Calculated properties

Crystal	Symmetry	System	Method	Remark	Result
Tc2Al	I4/mmm	-	r2SCAN	-	formation energy -0.46 eV per atom
CeNb2O6	Pnma	-	r²SCAN+U	-	density 5.98 g/cm³; energy above competing phases 24 meV/atom; states at Fermi level 0.25 per eV per atom
MnPtSi	Pnma	no spin	r2SCAN	-	shear modulus 86 GPa; Young's modulus 230 GPa
AgBiI4	P2/m	-	r2SCAN	-	electronic permittivity by r2SCAN 6.04
CaCuO2Br	Cmmm	-	r²SCANh	-	magnetic moment 0.00 μB per atom
InNb(PO4)2	C2/m	-	r2SCAN	-	formation energy -2.35 eV per atom
YTa4Fe8	P6/mmm	-	r2SCAN	the magnetic order is undecided	magnetic moment 0.00 μB per atom
Ba2YAlSe5	Cmc21	-	r²SCAN+rVV10	-	volume 29.1 Å³ per atom
LaCuSb	P63/mmc	-	r2SCAN	-	magnetic moment 0.00 μB per atom
Tl2CuNiFeS4	P4222	-	HSE06+D3	-	formation energy -0.49 eV per atom
Rb2Ag2SiTe4	P2/c	-	r²SCAN+rVV10	-	magnetic moment 0.00 μB per atom
CeTaN3	Pnma	-	PBE	-	density 9.41 g/cm³; energy above competing phases -108 meV/atom; cohesive energy 6.96 eV/atom
MnBe	P63/mmc	-	r2SCAN	-	formation energy -0.05 eV per atom
CoGeN2	Pna21	-	r2SCAN	-	formation energy -0.08 eV per atom
IF3	Pnma	-	r²SCAN+D4	-	density 4.54 g/cm³; energy above competing phases 105 meV/atom
Cs4Al3F13	P4/mmm	-	the learned potential PET-MAD, at its own relaxed structure and not DFT's	-	volume, as a learned potential alone relaxes it 15.97 Å³ per atom; formation energy, as a learned potential alone relaxes it -3.565 eV per atom; energy above rivals, as a learned potential alone relaxes it 42 meV per atom